Relaxed structures from a DFT study of Zr at the Σ9 (114)[1-10] symmetric tilt grain boundary in fcc Cu

They can include metastable forms and reference structures, such as a clean host or a free molecule. Learned potentials proposed many of the starting structures, and made any amorphous part.

A periodic cell (Cu215Zr), relaxed in r2SCAN with the first 32 atoms held:
216
Lattice="10.1135 0 0 5.0567 10.727 0 0 0 22.9923" pbc="T T T"
Cu 5.689 7.987 0.037
Cu 8.217 7.987 0.037
Cu 10.745 7.987 0.037
Cu 13.273 7.987 0.037
Cu 3.16 4.641 0.603
Cu 5.689 4.641 0.603
Cu 8.217 4.641 0.603
Cu 10.745 4.641 0.603
Cu 0.632 0.581 1.017
Cu 3.16 0.581 1.017
Cu 5.689 0.581 1.017
Cu 8.217 0.581 1.017
Cu 4.425 6.601 1.585
Cu 6.953 6.601 1.585
Cu 9.481 6.601 1.585
Cu 12.009 6.601 1.585
Cu 0.632 1.237 21.408
Cu 3.16 1.237 21.408
Cu 5.689 1.237 21.408
Cu 8.217 1.237 21.408
Cu 4.425 5.945 21.976
Cu 6.953 5.945 21.976
Cu 9.481 5.945 21.976
Cu 12.009 5.945 21.976
Cu 6.953 10.004 22.389
Cu 9.481 10.004 22.389
Cu 12.009 10.004 22.389
Cu 14.538 10.004 22.389
Cu 1.896 2.623 22.955
Cu 4.425 2.623 22.955
Cu 6.953 2.623 22.955
Cu 9.481 2.623 22.955
Cu 4.425 9.217 2.005
Cu 6.954 9.217 2.005
Cu 9.482 9.215 2.008
Cu 12.009 9.216 2.008
Cu 3.164 2.748 2.139
Cu 5.691 2.747 2.139
Cu 8.218 2.748 2.139
Cu 10.748 2.748 2.138
Cu 3.162 5.037 3.019
Cu 5.69 5.033 3.011
Cu 8.217 5.037 3.019
Cu 10.746 5.039 3.018
Cu 1.9 0.845 3.154
Cu 4.426 0.843 3.156
Cu 6.954 0.842 3.156
Cu 9.48 0.844 3.154
Cu 5.688 7.478 3.557
Cu 8.217 7.482 3.562
Cu 10.745 7.48 3.565
Cu 13.273 7.482 3.561
Cu 1.898 3.268 4.208
Cu 4.429 3.266 4.212
Cu 6.953 3.266 4.211
Cu 9.483 3.268 4.207
Cu 5.691 9.774 4.285
Cu 8.222 9.774 4.295
Cu 10.748 9.772 4.3
Cu 13.273 9.774 4.295
Cu 4.435 5.749 5.013
Cu 6.948 5.75 5.013
Cu 9.48 5.757 5.016
Cu 12.017 5.757 5.016
Cu 3.165 1.424 5.243
Cu 5.692 1.417 5.244
Cu 8.22 1.424 5.243
Cu 10.749 1.423 5.236
Cu 4.431 8.065 5.716
Cu 6.953 8.065 5.716
Cu 9.489 8.065 5.735
Cu 12.009 8.066 5.735
Cu 3.168 3.973 6.218
Cu 5.693 3.978 6.225
Cu 8.218 3.974 6.218
Cu 10.75 3.991 6.209
Cu 6.951 10.377 6.428
Cu 9.485 10.371 6.447
Cu 12.015 10.371 6.447
Cu 14.55 10.377 6.429
Cu 3.187 6.341 7.128
Cu 8.203 6.342 7.127
Cu 10.751 6.342 7.146
Cu 5.695 6.357 7.165
Cu 4.432 2.133 7.261
Cu 6.957 2.133 7.261
Cu 1.888 2.151 7.251
Cu 9.5 2.15 7.251
Cu 8.197 8.649 7.873
Cu 10.754 8.631 7.941
Cu 13.309 8.648 7.874
Cu 5.696 8.655 7.89
Cu 4.434 4.548 8.312
Cu 6.957 4.549 8.312
Cu 9.483 4.538 8.3
Cu 12.021 4.537 8.3
Cu 3.125 0.392 8.423
Cu 5.695 0.359 8.448
Cu 8.264 0.391 8.423
Cu 0.638 0.372 8.461
Cu 3.167 2.645 9.343
Cu 8.221 2.645 9.344
Cu 9.417 6.862 9.334
Cu 12.091 6.862 9.335
Cu 5.695 2.622 9.351
Cu 10.75 2.675 9.357
Cu 6.938 6.897 9.45
Cu 4.455 6.896 9.451
Cu 9.39 9.572 9.825
Cu 12.115 9.574 9.827
Cu 6.935 9.517 9.898
Cu 14.571 9.518 9.9
Cu 8.216 4.816 10.449
Cu 3.178 4.815 10.45
Cu 5.698 4.787 10.46
Cu 10.754 4.92 10.452
Cu 5.696 0.689 10.897
Cu 0.639 0.771 10.901
Cu 3.143 0.754 10.89
Cu 8.248 0.755 10.891
Cu 5.697 8.086 11.449
Cu 8.149 8.079 11.441
Zr 10.753 8.064 11.366
Cu 13.357 8.081 11.444
Cu 4.434 2.747 11.523
Cu 6.955 2.746 11.525
Cu 1.903 2.803 11.52
Cu 9.487 2.802 11.521
Cu 4.458 6.051 12.121
Cu 6.937 6.051 12.121
Cu 9.406 5.986 12.191
Cu 12.104 5.988 12.191
Cu 6.945 10.14 12.506
Cu 14.556 10.142 12.508
Cu 9.442 10.198 12.555
Cu 12.06 10.2 12.556
Cu 3.195 4.063 13.142
Cu 5.694 4.103 13.107
Cu 8.195 4.065 13.142
Cu 10.752 4.102 13.134
Cu 3.148 1.526 13.534
Cu 5.694 1.533 13.521
Cu 8.241 1.527 13.535
Cu 10.751 1.515 13.505
Cu 4.448 7.97 13.654
Cu 6.944 7.97 13.653
Cu 9.433 7.969 13.694
Cu 12.073 7.97 13.695
Cu 4.431 5.681 14.549
Cu 6.957 5.681 14.55
Cu 9.484 5.675 14.579
Cu 12.019 5.676 14.579
Cu 10.751 9.871 14.639
Cu 5.695 9.895 14.661
Cu 8.2 9.893 14.674
Cu 13.303 9.893 14.675
Cu 1.899 3.254 15.118
Cu 4.44 3.251 15.12
Cu 6.95 3.25 15.119
Cu 9.491 3.253 15.117
Cu 5.695 7.461 15.74
Cu 10.751 7.458 15.741
Cu 1.898 0.963 15.821
Cu 4.43 0.953 15.808
Cu 6.955 0.952 15.807
Cu 9.49 0.963 15.822
Cu 8.203 7.453 15.765
Cu 13.299 7.454 15.766
Cu 3.17 4.985 16.575
Cu 5.693 4.986 16.57
Cu 8.217 4.983 16.574
Cu 10.75 4.985 16.584
Cu 9.482 9.315 16.744
Cu 12.013 9.316 16.743
Cu 4.432 9.32 16.757
Cu 6.952 9.32 16.757
Cu 3.166 2.672 17.267
Cu 5.692 2.672 17.272
Cu 8.219 2.671 17.266
Cu 10.75 2.673 17.273
Cu 4.435 6.764 17.773
Cu 6.949 6.763 17.773
Cu 9.483 6.766 17.761
Cu 12.013 6.766 17.762
Cu 0.633 0.366 17.962
Cu 3.163 0.364 17.959
Cu 5.69 0.361 17.951
Cu 8.216 0.363 17.959
Cu 4.426 4.391 18.709
Cu 6.956 4.391 18.709
Cu 9.482 4.39 18.711
Cu 12.014 4.39 18.711
Cu 5.689 8.624 18.776
Cu 8.217 8.623 18.774
Cu 10.745 8.623 18.769
Cu 13.273 8.623 18.773
Cu 1.897 2.098 19.427
Cu 4.425 2.096 19.425
Cu 6.954 2.096 19.425
Cu 9.481 2.098 19.427
Cu 3.16 6.197 19.843
Cu 8.218 6.197 19.842
Cu 10.746 6.196 19.84
Cu 5.689 6.191 19.852
Cu 6.953 10.395 19.973
Cu 9.483 10.394 19.97
Cu 12.007 10.393 19.969
Cu 14.537 10.394 19.973
Cu 4.423 8.108 20.85
Cu 9.481 8.109 20.85
Cu 12.007 8.109 20.849
Cu 6.951 8.109 20.85
Cu 3.161 3.844 20.989
Cu 5.689 3.843 20.986
Cu 8.218 3.845 20.989
Cu 10.746 3.847 20.991

A periodic cell (Cu215Zr), relaxed in r2SCAN with the first 32 atoms held:
216
Lattice="10.1135 0 0 5.0567 10.727 0 0 0 22.9923" pbc="T T T"
Cu 5.689 7.987 0.037
Cu 8.217 7.987 0.037
Cu 10.745 7.987 0.037
Cu 13.273 7.987 0.037
Cu 3.16 4.641 0.603
Cu 5.689 4.641 0.603
Cu 8.217 4.641 0.603
Cu 10.745 4.641 0.603
Cu 0.632 0.581 1.017
Cu 3.16 0.581 1.017
Cu 5.689 0.581 1.017
Cu 8.217 0.581 1.017
Cu 4.425 6.601 1.585
Cu 6.953 6.601 1.585
Cu 9.481 6.601 1.585
Cu 12.009 6.601 1.585
Cu 0.632 1.237 21.408
Cu 3.16 1.237 21.408
Cu 5.689 1.237 21.408
Cu 8.217 1.237 21.408
Cu 4.425 5.945 21.976
Cu 6.953 5.945 21.976
Cu 9.481 5.945 21.976
Cu 12.009 5.945 21.976
Cu 6.953 10.004 22.389
Cu 9.481 10.004 22.389
Cu 12.009 10.004 22.389
Cu 14.538 10.004 22.389
Cu 1.896 2.623 22.955
Cu 4.425 2.623 22.955
Cu 6.953 2.623 22.955
Cu 9.481 2.623 22.955
Cu 4.424 9.215 2.008
Cu 6.954 9.218 2.006
Cu 9.484 9.215 2.009
Cu 12.01 9.214 2.009
Cu 3.166 2.749 2.134
Cu 5.699 2.743 2.128
Cu 8.21 2.743 2.128
Cu 10.744 2.749 2.134
Cu 3.156 5.036 3.028
Cu 5.689 5.035 3.013
Cu 8.219 5.035 3.013
Cu 10.751 5.035 3.029
Cu 4.429 0.839 3.157
Cu 6.954 0.842 3.161
Cu 9.479 0.84 3.157
Cu 1.897 0.853 3.15
Cu 5.691 7.478 3.56
Cu 8.216 7.477 3.56
Cu 10.748 7.475 3.569
Cu 13.272 7.474 3.57
Cu 4.446 3.249 4.181
Cu 9.464 3.248 4.181
Cu 1.898 3.251 4.203
Cu 6.955 3.26 4.208
Cu 5.698 9.776 4.287
Cu 8.213 9.776 4.286
Cu 10.749 9.772 4.302
Cu 13.275 9.772 4.302
Cu 4.444 5.747 5.016
Cu 6.957 5.731 5.017
Cu 9.469 5.748 5.016
Cu 12.013 5.741 5.06
Cu 3.169 1.411 5.245
Cu 10.745 1.411 5.245
Cu 5.692 1.421 5.257
Cu 8.22 1.422 5.257
Cu 6.957 8.034 5.727
Cu 4.452 8.079 5.707
Cu 9.462 8.079 5.708
Cu 12.014 8.069 5.732
Cu 3.205 3.941 6.175
Cu 10.71 3.938 6.174
Cu 5.704 3.953 6.229
Cu 8.211 3.954 6.228
Cu 6.957 10.338 6.433
Cu 9.486 10.367 6.45
Cu 12.014 10.376 6.454
Cu 14.54 10.367 6.45
Cu 3.241 6.4 7.127
Cu 10.674 6.399 7.127
Cu 5.718 6.322 7.172
Cu 8.198 6.322 7.173
Cu 1.902 2.065 7.277
Cu 4.425 2.113 7.29
Cu 6.958 2.111 7.289
Cu 9.49 2.111 7.29
Cu 5.69 8.601 7.904
Cu 8.229 8.601 7.905
Cu 10.757 8.645 7.912
Cu 13.275 8.645 7.913
Cu 4.512 4.516 8.355
Cu 6.958 4.517 8.352
Cu 9.404 4.516 8.352
Zr 12.014 4.562 8.402
Cu 0.642 0.293 8.467
Cu 3.16 0.294 8.467
Cu 5.689 0.332 8.476
Cu 8.227 0.332 8.476
Cu 3.245 2.522 9.419
Cu 10.672 2.52 9.419
Cu 5.719 2.598 9.396
Cu 8.195 2.597 9.397
Cu 4.405 6.84 9.507
Cu 9.517 6.837 9.507
Cu 6.96 6.861 9.502
Cu 12.017 7.013 9.569
Cu 6.958 9.438 9.891
Cu 9.489 9.459 9.902
Cu 12.015 9.512 9.928
Cu 14.543 9.459 9.902
Cu 5.716 4.751 10.531
Cu 8.203 4.751 10.53
Cu 3.25 4.69 10.634
Cu 10.667 4.69 10.633
Cu 0.648 0.64 10.921
Cu 3.154 0.64 10.92
Cu 5.683 0.685 10.907
Cu 8.232 0.684 10.908
Cu 5.695 8.134 11.492
Cu 8.223 8.134 11.492
Cu 10.744 8.155 11.516
Cu 13.286 8.154 11.516
Cu 1.901 2.683 11.566
Cu 4.437 2.658 11.617
Cu 6.957 2.681 11.598
Cu 9.479 2.656 11.615
Cu 4.45 6.123 12.138
Cu 6.958 6.108 12.112
Cu 9.467 6.123 12.138
Cu 12.015 6.103 12.085
Cu 6.957 10.146 12.578
Cu 9.488 10.167 12.576
Cu 12.014 10.168 12.562
Cu 14.54 10.165 12.575
Cu 3.162 4.117 13.117
Cu 5.69 4.133 13.092
Cu 8.225 4.131 13.091
Cu 10.752 4.116 13.117
Cu 3.159 1.51 13.564
Cu 5.696 1.511 13.569
Cu 8.218 1.51 13.568
Cu 10.755 1.508 13.563
Cu 4.434 7.994 13.682
Cu 6.959 7.979 13.674
Cu 9.484 7.995 13.681
Cu 12.015 7.98 13.67
Cu 4.427 5.695 14.541
Cu 6.959 5.693 14.538
Cu 9.489 5.695 14.541
Cu 12.014 5.696 14.529
Cu 5.694 9.889 14.703
Cu 8.221 9.889 14.703
Cu 10.753 9.891 14.699
Cu 13.275 9.891 14.698
Cu 1.901 3.262 15.104
Cu 4.433 3.261 15.098
Cu 6.958 3.265 15.087
Cu 9.482 3.26 15.097
Cu 5.694 7.462 15.746
Cu 8.222 7.462 15.746
Cu 10.751 7.464 15.746
Cu 13.278 7.463 15.746
Cu 1.899 0.966 15.835
Cu 4.427 0.968 15.833
Cu 6.955 0.971 15.836
Cu 9.484 0.967 15.832
Cu 3.163 4.994 16.553
Cu 5.691 4.992 16.552
Cu 8.223 4.992 16.553
Cu 10.75 4.994 16.553
Cu 4.426 9.315 16.773
Cu 6.955 9.313 16.775
Cu 9.485 9.315 16.774
Cu 12.012 9.316 16.773
Cu 3.163 2.684 17.263
Cu 5.692 2.685 17.263
Cu 8.218 2.684 17.263
Cu 10.747 2.684 17.263
Cu 4.426 6.767 17.763
Cu 6.955 6.766 17.76
Cu 9.483 6.767 17.763
Cu 12.011 6.769 17.761
Cu 0.632 0.371 17.965
Cu 3.161 0.372 17.966
Cu 5.688 0.372 17.966
Cu 8.217 0.371 17.965
Cu 4.425 4.398 18.698
Cu 6.954 4.397 18.695
Cu 9.483 4.397 18.699
Cu 12.011 4.399 18.698
Cu 5.688 8.618 18.785
Cu 8.216 8.619 18.785
Cu 10.745 8.62 18.785
Cu 13.273 8.619 18.784
Cu 1.896 2.106 19.426
Cu 4.425 2.104 19.424
Cu 6.953 2.105 19.427
Cu 9.481 2.103 19.424
Cu 3.16 6.197 19.842
Cu 5.69 6.195 19.843
Cu 8.216 6.195 19.843
Cu 10.746 6.196 19.843
Cu 6.951 10.396 19.973
Cu 9.479 10.395 19.974
Cu 12.008 10.396 19.973
Cu 14.537 10.395 19.973
Cu 4.423 8.107 20.855
Cu 6.952 8.108 20.853
Cu 9.48 8.107 20.855
Cu 12.008 8.108 20.855
Cu 3.162 3.847 20.985
Cu 5.69 3.848 20.984
Cu 8.218 3.848 20.985
Cu 10.747 3.847 20.986

A periodic cell (Cu215Zr), relaxed in r2SCAN with the first 32 atoms held:
216
Lattice="10.1135 0 0 5.0567 10.727 0 0 0 22.9923" pbc="T T T"
Cu 5.689 7.987 0.037
Cu 8.217 7.987 0.037
Cu 10.745 7.987 0.037
Cu 13.273 7.987 0.037
Cu 3.16 4.641 0.603
Cu 5.689 4.641 0.603
Cu 8.217 4.641 0.603
Cu 10.745 4.641 0.603
Cu 0.632 0.581 1.017
Cu 3.16 0.581 1.017
Cu 5.689 0.581 1.017
Cu 8.217 0.581 1.017
Cu 4.425 6.601 1.585
Cu 6.953 6.601 1.585
Cu 9.481 6.601 1.585
Cu 12.009 6.601 1.585
Cu 0.632 1.237 21.408
Cu 3.16 1.237 21.408
Cu 5.689 1.237 21.408
Cu 8.217 1.237 21.408
Cu 4.425 5.945 21.976
Cu 6.953 5.945 21.976
Cu 9.481 5.945 21.976
Cu 12.009 5.945 21.976
Cu 6.953 10.004 22.389
Cu 9.481 10.004 22.389
Cu 12.009 10.004 22.389
Cu 14.538 10.004 22.389
Cu 1.896 2.623 22.955
Cu 4.425 2.623 22.955
Cu 6.953 2.623 22.955
Cu 9.481 2.623 22.955
Cu 4.424 9.221 2.007
Cu 6.953 9.218 2.003
Cu 9.482 9.221 2.008
Cu 12.009 9.219 2.011
Cu 3.166 2.75 2.137
Cu 8.218 2.75 2.138
Cu 10.744 2.749 2.137
Cu 5.692 2.751 2.139
Cu 3.164 5.04 3.017
Cu 5.693 5.04 3.022
Cu 8.219 5.039 3.02
Cu 10.746 5.04 3.016
Cu 1.897 0.847 3.148
Cu 4.429 0.846 3.154
Cu 6.954 0.845 3.158
Cu 9.477 0.846 3.154
Cu 5.694 7.481 3.555
Cu 8.211 7.481 3.555
Cu 10.742 7.489 3.557
Cu 13.277 7.49 3.558
Cu 1.899 3.271 4.201
Cu 4.431 3.271 4.209
Cu 6.955 3.267 4.211
Cu 9.48 3.27 4.209
Cu 5.692 9.779 4.287
Cu 8.217 9.779 4.287
Cu 10.751 9.782 4.311
Cu 13.271 9.783 4.311
Cu 4.432 5.752 5.022
Cu 6.958 5.757 5.027
Cu 9.483 5.752 5.022
Cu 12.013 5.769 5.005
Cu 3.163 1.428 5.229
Cu 5.695 1.422 5.249
Cu 8.217 1.422 5.249
Cu 10.75 1.428 5.229
Cu 4.448 8.068 5.698
Cu 6.956 8.075 5.727
Cu 9.466 8.067 5.698
Cu 12.013 8.075 5.718
Cu 3.157 3.986 6.204
Cu 5.697 3.976 6.224
Cu 8.22 3.975 6.224
Cu 10.759 3.985 6.205
Cu 6.957 10.388 6.439
Cu 9.466 10.387 6.436
Cu 14.563 10.386 6.437
Cu 12.014 10.384 6.498
Cu 3.166 6.346 7.139
Cu 10.754 6.344 7.139
Cu 4.407 2.154 7.245
Cu 9.511 2.152 7.244
Cu 5.691 6.369 7.16
Cu 8.228 6.37 7.161
Cu 1.902 2.121 7.254
Cu 6.959 2.126 7.274
Cu 10.698 8.641 7.835
Cu 13.335 8.643 7.836
Cu 5.716 8.667 7.903
Cu 8.204 8.668 7.901
Cu 12.017 4.518 8.284
Cu 4.428 4.56 8.295
Cu 6.96 4.567 8.29
Cu 9.492 4.559 8.295
Cu 0.663 0.361 8.488
Cu 3.142 0.362 8.488
Cu 5.613 0.4 8.466
Cu 8.304 0.4 8.466
Cu 3.167 2.652 9.342
Cu 5.693 2.672 9.337
Cu 8.224 2.672 9.338
Cu 10.75 2.653 9.343
Cu 12.019 6.813 9.38
Cu 4.417 6.936 9.431
Cu 6.961 6.922 9.423
Cu 9.505 6.934 9.428
Cu 4.514 9.502 9.949
Cu 9.406 9.503 9.949
Cu 6.961 9.502 9.958
Zr 12.016 9.479 9.994
Cu 3.173 4.854 10.426
Cu 5.7 4.877 10.406
Cu 8.222 4.876 10.406
Cu 10.751 4.854 10.426
Cu 0.646 0.791 10.938
Cu 3.158 0.791 10.937
Cu 5.651 0.861 10.977
Cu 8.267 0.861 10.977
Cu 1.902 2.837 11.513
Cu 4.414 2.892 11.507
Cu 6.959 2.877 11.498
Cu 9.505 2.892 11.507
Cu 10.699 7.898 11.509
Cu 13.337 7.903 11.511
Cu 5.71 7.994 11.452
Cu 8.212 7.993 11.451
Cu 4.468 5.952 12.176
Cu 6.961 5.993 12.153
Cu 9.455 5.952 12.177
Cu 12.02 5.97 12.166
Cu 6.958 10.093 12.482
Cu 9.51 10.064 12.465
Cu 14.517 10.063 12.465
Cu 12.014 10.227 12.604
Cu 3.161 4.074 13.18
Cu 5.703 4.064 13.181
Cu 8.216 4.065 13.181
Cu 10.759 4.075 13.18
Cu 3.165 1.491 13.495
Cu 5.68 1.524 13.537
Cu 8.234 1.524 13.535
Cu 10.749 1.49 13.494
Cu 6.962 7.947 13.645
Cu 12.018 7.973 13.631
Cu 4.455 7.933 13.662
Cu 9.47 7.933 13.661
Cu 4.429 5.667 14.586
Cu 6.959 5.673 14.578
Cu 9.49 5.667 14.585
Cu 12.016 5.684 14.581
Cu 5.696 9.881 14.631
Cu 8.222 9.88 14.631
Cu 10.733 9.865 14.67
Cu 13.297 9.866 14.669
Cu 1.903 3.234 15.139
Cu 4.427 3.234 15.142
Cu 6.96 3.236 15.149
Cu 9.492 3.234 15.14
Cu 5.7 7.458 15.742
Cu 8.218 7.458 15.742
Cu 10.751 7.463 15.732
Cu 13.28 7.463 15.732
Cu 1.901 0.942 15.81
Cu 4.423 0.94 15.816
Cu 6.956 0.937 15.809
Cu 9.491 0.94 15.816
Cu 3.163 4.977 16.586
Cu 5.692 4.976 16.585
Cu 8.223 4.976 16.585
Cu 10.753 4.976 16.586
Cu 6.956 9.317 16.741
Cu 12.012 9.309 16.749
Cu 4.435 9.309 16.752
Cu 9.476 9.31 16.752
Cu 3.164 2.662 17.278
Cu 5.692 2.661 17.28
Cu 8.222 2.66 17.28
Cu 10.748 2.661 17.279
Cu 4.426 6.765 17.755
Cu 6.956 6.764 17.762
Cu 9.485 6.765 17.755
Cu 12.012 6.769 17.756
Cu 0.634 0.355 17.961
Cu 3.16 0.356 17.961
Cu 5.69 0.353 17.958
Cu 8.218 0.353 17.958
Cu 4.426 4.387 18.717
Cu 6.955 4.388 18.714
Cu 9.484 4.387 18.715
Cu 12.011 4.388 18.714
Cu 5.691 8.618 18.773
Cu 8.216 8.619 18.773
Cu 10.745 8.621 18.773
Cu 13.275 8.62 18.772
Cu 1.896 2.095 19.429
Cu 4.425 2.093 19.431
Cu 6.953 2.092 19.429
Cu 9.481 2.093 19.43
Cu 3.16 6.197 19.839
Cu 5.688 6.196 19.841
Cu 8.219 6.196 19.841
Cu 10.746 6.196 19.839
Cu 6.952 10.391 19.973
Cu 9.48 10.391 19.974
Cu 12.009 10.391 19.973
Cu 14.537 10.392 19.973
Cu 4.424 8.108 20.849
Cu 9.481 8.108 20.849
Cu 6.953 8.106 20.851
Cu 12.009 8.108 20.85
Cu 3.16 3.845 20.99
Cu 5.689 3.845 20.99
Cu 8.217 3.845 20.989
Cu 10.745 3.845 20.991

A slab (Cu215Zr), relaxed in r2SCAN with the first 32 atoms held:
216
Lattice="10.1135 0 0 5.0567 10.727 0 0 0 35.8" pbc="T T F"
Cu 0.633 1.252 16.306
Cu 3.161 1.252 16.306
Cu 5.69 1.252 16.306
Cu 8.218 1.252 16.306
Cu 4.426 5.955 16.878
Cu 6.954 5.955 16.878
Cu 9.482 5.955 16.878
Cu 12.01 5.955 16.878
Cu 6.954 10.02 17.302
Cu 9.482 10.02 17.302
Cu 12.01 10.02 17.302
Cu 14.539 10.02 17.302
Cu 1.897 2.639 17.849
Cu 4.426 2.639 17.849
Cu 6.954 2.639 17.849
Cu 9.482 2.639 17.849
Cu 5.69 8.003 17.95
Cu 8.218 8.003 17.95
Cu 10.746 8.003 17.95
Cu 13.274 8.003 17.95
Cu 3.161 4.656 18.496
Cu 5.69 4.656 18.496
Cu 8.218 4.656 18.496
Cu 10.746 4.656 18.496
Cu 0.633 0.592 18.92
Cu 3.161 0.592 18.92
Cu 5.69 0.592 18.92
Cu 8.218 0.592 18.92
Cu 4.426 6.616 19.492
Cu 6.954 6.616 19.492
Cu 9.482 6.616 19.492
Cu 12.01 6.616 19.492
Cu 5.681 8.276 6.5
Cu 8.209 8.276 6.5
Cu 10.738 8.276 6.499
Cu 13.266 8.277 6.499
Cu 4.417 6.103 6.949
Cu 6.945 6.103 6.949
Cu 9.473 6.103 6.948
Cu 12.002 6.103 6.949
Cu 6.945 10.293 7.475
Cu 9.473 10.293 7.475
Cu 12.002 10.293 7.474
Cu 14.53 10.293 7.474
Cu 3.152 4.059 7.903
Cu 5.68 4.059 7.903
Cu 8.209 4.059 7.902
Cu 10.737 4.059 7.903
Cu 4.416 8.008 8.54
Cu 6.945 8.008 8.54
Cu 9.473 8.008 8.54
Cu 12.001 8.008 8.54
Cu 3.152 1.514 8.58
Cu 5.68 1.514 8.579
Cu 8.208 1.514 8.579
Cu 10.736 1.513 8.58
Cu 4.415 5.663 9.336
Cu 6.944 5.662 9.336
Cu 9.472 5.663 9.336
Cu 12 5.662 9.336
Cu 5.682 9.896 9.589
Cu 8.21 9.896 9.589
Cu 10.739 9.896 9.588
Cu 13.267 9.896 9.588
Cu 1.888 3.263 9.945
Cu 4.416 3.263 9.945
Cu 6.945 3.263 9.945
Cu 9.473 3.263 9.945
Cu 5.681 7.436 10.584
Cu 8.21 7.436 10.584
Cu 10.738 7.436 10.584
Cu 13.267 7.436 10.584
Cu 1.892 0.963 10.774
Cu 4.421 0.963 10.775
Cu 6.949 0.963 10.774
Cu 9.478 0.963 10.774
Cu 3.154 5.004 11.398
Cu 5.682 5.004 11.397
Cu 8.211 5.004 11.397
Cu 10.739 5.004 11.398
Cu 4.422 9.293 11.66
Cu 6.95 9.292 11.661
Cu 9.478 9.293 11.66
Cu 12.007 9.293 11.66
Cu 3.159 2.699 12.143
Cu 5.687 2.699 12.143
Cu 8.216 2.699 12.143
Cu 10.745 2.699 12.143
Cu 4.423 6.778 12.63
Cu 6.951 6.779 12.631
Cu 9.479 6.779 12.631
Cu 12.008 6.778 12.63
Cu 0.633 0.367 12.876
Cu 3.161 0.367 12.876
Cu 5.69 0.367 12.875
Cu 8.218 0.367 12.875
Cu 4.425 4.416 13.566
Cu 6.954 4.416 13.566
Cu 9.482 4.416 13.567
Cu 12.01 4.415 13.567
Cu 5.689 8.622 13.688
Cu 8.219 8.622 13.688
Cu 10.747 8.622 13.687
Cu 13.275 8.622 13.688
Cu 1.899 2.119 14.313
Cu 4.427 2.119 14.314
Cu 6.955 2.119 14.313
Cu 9.484 2.119 14.314
Cu 3.162 6.21 14.73
Cu 5.69 6.21 14.731
Cu 8.218 6.21 14.731
Cu 10.747 6.211 14.73
Cu 6.956 10.401 14.883
Cu 9.485 10.402 14.882
Cu 12.013 10.402 14.882
Cu 14.541 10.402 14.882
Cu 4.425 8.118 15.766
Cu 6.953 8.118 15.766
Cu 9.482 8.118 15.767
Cu 12.01 8.119 15.766
Cu 3.159 3.863 15.87
Cu 5.688 3.862 15.87
Cu 8.216 3.862 15.871
Cu 10.744 3.863 15.87
Cu 4.424 9.227 19.928
Cu 6.954 9.227 19.927
Cu 9.484 9.227 19.929
Cu 12.01 9.227 19.93
Cu 3.162 2.755 20.032
Cu 5.69 2.754 20.033
Cu 8.219 2.754 20.033
Cu 10.747 2.755 20.032
Cu 3.165 5.041 20.917
Cu 5.694 5.036 20.912
Cu 8.221 5.036 20.911
Cu 10.749 5.041 20.917
Cu 1.897 0.85 21.07
Cu 4.427 0.848 21.071
Cu 6.955 0.848 21.071
Cu 9.481 0.848 21.07
Cu 5.69 7.48 21.482
Cu 8.221 7.48 21.482
Cu 10.75 7.481 21.488
Cu 13.275 7.482 21.488
Cu 1.898 3.268 22.108
Cu 4.426 3.258 22.111
Cu 6.955 3.258 22.111
Cu 9.483 3.26 22.112
Cu 5.69 9.778 22.224
Cu 8.216 9.778 22.225
Cu 10.748 9.778 22.237
Cu 13.273 9.778 22.237
Cu 4.425 5.724 22.922
Cu 6.955 5.721 22.915
Cu 9.485 5.726 22.922
Cu 12.012 5.733 22.932
Cu 3.154 1.425 23.168
Cu 5.688 1.419 23.177
Cu 8.216 1.42 23.178
Cu 10.75 1.425 23.168
Cu 6.952 8.051 23.644
Cu 4.426 8.054 23.65
Cu 9.479 8.055 23.651
Cu 12.009 8.059 23.664
Cu 3.154 3.93 24.141
Cu 5.685 3.926 24.144
Cu 8.218 3.926 24.144
Cu 10.75 3.931 24.142
Cu 6.949 10.355 24.392
Cu 9.46 10.375 24.38
Cu 12.006 10.378 24.403
Cu 14.553 10.375 24.379
Cu 5.692 6.306 25.015
Cu 8.21 6.306 25.014
Cu 3.152 6.322 25.064
Cu 10.749 6.323 25.065
Cu 1.892 2.055 25.225
Cu 4.407 2.079 25.221
Cu 6.948 2.089 25.231
Cu 9.489 2.079 25.221
Cu 5.693 8.603 25.845
Cu 8.204 8.602 25.844
Cu 10.721 8.659 25.819
Cu 13.29 8.66 25.818
Cu 4.411 4.502 26.226
Cu 6.949 4.527 26.23
Cu 9.488 4.503 26.226
Cu 12.006 4.491 26.246
Cu 5.654 0.329 26.442
Cu 8.242 0.33 26.441
Cu 0.631 0.258 26.467
Cu 3.151 0.257 26.466
Cu 4.511 6.817 27.225
Cu 9.387 6.817 27.224
Cu 6.949 6.856 27.247
Cu 3.158 2.579 27.287
Cu 5.681 2.636 27.289
Cu 8.215 2.636 27.289
Cu 10.738 2.58 27.287
Zr 12.006 7.007 27.566
Cu 6.948 9.374 27.901
Cu 9.519 9.354 27.905
Cu 14.49 9.355 27.904
Cu 12.004 9.627 27.909
Cu 3.196 4.804 28.404
Cu 10.697 4.803 28.404
Cu 5.688 4.894 28.368
Cu 8.207 4.895 28.367
Cu 0.63 0.67 28.86
Cu 3.152 0.67 28.861
Cu 5.661 0.738 28.879
Cu 8.233 0.739 28.878
Cu 1.891 2.832 29.338
Cu 6.948 2.883 29.329
Cu 4.423 2.837 29.361
Cu 9.473 2.836 29.361
